{"compound": "RuAs", "space_group": "Pnma, No. 62", "method": "PBE", "bulk modulus [GPa]": 177}
{"compound": "RbIO3", "space_group": "R3m, No. 160", "method": "r2SCAN+rVV10", "bulk modulus [GPa]": 32}